{"compound": "initially bare Ni(111), after adsorbing 1.6 Cl per nm²", "system": "0.62 nm² cell", "method": "r2SCAN+rVV10", "remark": "from a provisional projection", "initial-state average ICOHP of the back bonds to Ni left unbroken, for surface Ni that gains 1 added Cl neighbours [eV]": -1.09, "final-state average ICOHP of the unbroken back bonds to Ni of surface Ni atoms having 1 added Cl neighbours [eV]": -1.01}